α-quartz silica (P3221), Si-site P complexed with O-site C, charge 0, spin 1/2, about C1 symmetry, nucleus: O with 1 P at 1.58 Å and 1 Si at 1.65 Å, 2.64 Å from the atom with the most spin / PBEsol on HSE06 geometries / ¹⁷O Fermi contact term -5.38 MHz / b(¹⁷O) in A∥ = a + 2b -6.26 MHz / ¹⁷O NQCC -6.59 MHz / spin density integrated over the atom's Voronoi cell 0.035 electrons
surface reaction Ru(CH2CHCHCH2)(CO)3* + O* ⟶ Ru(CH2CHCHCH)(CO)3* + OH* on the Ru(0001) slab / harmonic transition-state theory on RPBE//rev-vdW-DF2 (remark: a much lower path may exist) / common logarithm of the rate constant of the forward reaction in s⁻¹ per site, at 200 °C and unit coverages -10.0 / common logarithm of the rate constant of the forward reaction in s⁻¹ per site, at 300 °C and unit coverages -5.8 / common logarithm of the rate constant of the forward reaction in s⁻¹ per site, at 400 °C and unit coverages -2.8 / lg(k_rev/s⁻¹) at 300 °C, site-normalised, unit coverages -3.1
Ga vacancy (V_Ga) near the heterojunction of pseudomorphic Al0.5Ga0.5N with GaN(0001), d = 6.0 Å into Al0.5Ga0.5N from interface 2, (000-1) N-face of GaN abutting Al0.5Ga0.5N, NN: 4 N / TASK (remark: one site in one model; a nearby site is lower; a lower state of another sort isn't counted; the same calculation in HSE06 missed its lab check) / thermodynamic charge transition level ε(-2/-3) referenced to the GaN valence band maximum 1.42 eV
pristine Co(0001), reaction MoO2Br2 → MoO2Br* + Br*, 0.84 nm² periodic slab model / rev-vdW-DF2//r2SCAN+rVV10 (remark: r2SCAN+rVV10 missed its lab check on barriers) / ΔE‡ relative to the separated reactants -2.69 eV